hydrogen at the coincidence-lattice interface of iridium (111) with the nitrogen-terminated (111) face of TiN, interfacial solute density of one atom per 1.02 nm², 16:13 surface cells in coincidence at 13.9°, TiN side strained by 0.8% and 0.8% | r2SCAN (remark: not checked against measurements; an idealized interface, with no sites tried inside the TiN) | surface segregation energy of an interstitial solute from bulk Ir onto the TiN fracture surface (< 0 when bound) -2.29 eV
boron at the Σ3 (111)[1-10] symmetric tilt grain boundary in fcc iridium, areal solute density 1/0.77 nm⁻² | r2SCAN (remark: not checked against measurements) | segregation energy of the interstitial solute to the free surface, referenced to an interstitial site in bulk Ir, most favourable site on either fracture surface (negative favours segregation) -1.35 eV